[DFT-PBEsol] B-doped wurtzite AlN with B on 4.17% of cation sites, (0001)-oriented film at +2% biaxial strain, single Al₄₆B₂N₄₈ special quasirandom structure, monodomain (remark: not checked against measurements): second-order elastic constant C11 = 349 GPa, second-order elastic constant C12 = 110 GPa, second-order elastic constant C13 = 107 GPa, second-order elastic constant C33 = 304 GPa, second-order elastic constant C44 = 120 GPa
[PBE0-D3(BJ) on r2SCAN+rVV10 geometries] amorphous TiO₂ network, one H2 molecule, most stable location in one simulation box, center-to-nearest-atom distance in undisturbed glass: 2.29 Å, shortest contact: H···O 2.23 Å (remark: not checked against measurements; a learned potential made the glass): dissolution energy (referenced to the free gas, negative if favorable) = 0.10 eV
[DFT-PBEsol] SiO₂ in P3₁21, trigonal α-quartz lattice, (11-20)[0001] shear loading, other strains unconstrained (remark: the same calculation in r2SCAN missed its lab check; the functionals may not fail in the same way; the indices depend on the axes' setting, which may be turned 180° about c from the usual one; the crystal gives way abruptly): theoretical shear strength at the first true-stress peak = 3.64 GPa
[scalar-relativistic ωB97M-V] Ca–Ge pair (neutral atoms, isolated), state: lowest found, energy reference: free atoms (remark: not checked against measurements): interaction energy ΔE_int at 0.5 Å = 1180.6 eV, interaction energy ΔE_int at 0.6 Å = 640.3 eV, interaction energy ΔE_int at 0.7 Å = 381.1 eV, interaction energy ΔE_int at 0.8 Å = 243.6 eV, interaction energy ΔE_int at 0.9 Å = 161.4 eV, interaction energy ΔE_int at 1 Å = 106.8 eV